r²SCAN+rVV10 predicts that In2SiS3 (space group #2) has a ΔEf of -0.57 eV/atom.
r2SCAN meta-GGA gives vanadium tungsten osmium silicide (V2WOs2Si) (space group #65) a ΔEf of -0.31 eV/atom.
r²SCAN+rVV10 gives KLi2Ni2N2 (space group Cmmm) a ΔEf of -0.33 eV/atom.
r²SCAN+rVV10 gives potassium barium phosphide (K5Ba2P3) (space group #194) a ΔEf of -0.68 eV/atom.
r²SCAN+rVV10 predicts that ThSe2Cl2 (space group #2) has a ΔEf of -1.89 eV/atom.
GGA-PBEsol predicts that ordered Mg0.4Zn0.6Pt (space group #47) has a ΔEf of -0.67 eV/atom.
r2SCAN meta-GGA predicts that thallium lanthanum fluoride (TlLa2F7) (space group #71) has a ΔEf of -3.88 eV/atom.
GGA-PBE gives K4Cl (space group P-3m1) a ΔEf of -0.76 eV/atom.